Computed values

## KLaSn$_{2}$O$_{6}$ [P4/mmm], +1.2% uniaxial deformation along [100]
DFT (PBEsol) results
mean electron mass: 0.20 m_e

## CsMnFeO6 [P-31m], on the lattice of CsMnOsO6
BEEF-vdW results
density of states within about 0.4 eV of the Fermi level: 0.515 states/eV per atom
spin polarisation near the Fermi level: 51.73 %
largest spin moment on one atom: 1.865 μB

## CaGeS$_{2}$O$_{8}$ [R$\bar{3}$m]
HSE06+BSE results
binding energy of the lowest direct exciton: 0.841 eV
energy of the lowest bright exciton: 4.445 eV
refractive index at 589 nm with excitons: 1.903

## PbTeS$_{4}$ [P2/m]
MS0 results
remark: doubtful: it includes the strain energy of another functional's geometry
energy of formation: 0.09 eV/atom

## SnClF$_{3}$ [Cmcm], at 4 GPa
HSE06+D3 results
density: 4.276 g/cm³
mean distance to the nearest neighbour: 1.997 Å
mean distance from the Sn site to its 3 nearest neighbours: 1.961 Å

## Ba$_{4}$Mg$_{3}$Al [P4/mmm]
PET-OMAD-S (machine-learned potential) results
volume: 37.7 Å³/atom

## Cr3Si-type Mo$_{3}$Al, +0.75% (111) biaxial strain
r2SCAN meta-GGA results
lattice constant a: 4.965 Å
density: 8.545 g/cm³
mean distance to the nearest neighbour: 2.553 Å
shortest distance from Mo to its first shell of neighbours: 2.482 Å
longest distance from Mo to its first shell of neighbours: 3.058 Å
strain normal to the (111) plane: -0.627 %
lab value: unstrained Mo3Al (A15, Pm-3n): a = 4.95 Å; unstrained Mo3Al (Pm-3n): density = 8.2 g/cm³

## TaNb$_{2}$N$_{3}$ [R32]
PET-MAD-S 1.6 (machine-learned potential) results
shear modulus (Hill average): 209.7 GPa
Young's modulus (Hill average): 495.8 GPa
elastic constant C11: 511.5 GPa
elastic constant C12: 134.2 GPa
elastic constant C13: 100.4 GPa
elastic constant C33: 656.3 GPa

## LaFeO3 [R-3c]
DFT (PBEsol) results
net moment: 0.58 μB/atom
lab value: LaFeO3 (orthorhombic perovskite, Pnma): saturation moment per atom = 0.0088 μB (single crystal, in a saturating field, weak ferromagnetic moment of canted antiferromagnet)

## NaO$_{2}$I [C2/c]
MGGAC results
median energy of the optical transitions: 6.296 eV

## PuIr3B2 [P6/mmm]
r2SCAN+SOC results
net moment: 0.84 μB/atom

## CaTiN$_{2}$ [I$\bar{4}$2d]
DFT-LDA results
remark: doubtful
mean electron mass: 1.28 m_e